DFT results

- V₂SiO₄ (100) in Fd-3m, No. 227: r²SCAN+U E_vac − E_VBM 4.49 eV
- RaGe₇N₁₀ in Pc, No. 7: r²SCAN, of the electrons alone, at long wavelengths index of refraction (n) 2.180, birefringence 0.039
- Ba2Zn6Ge3 in P-62m: anisotropic Eliashberg theory in PBEsol anisotropic Eliashberg T_c 0.9 K
- Sc3Mo4 in R-3m, (10-14) surface: r²SCAN surface energy 1.71 J/m²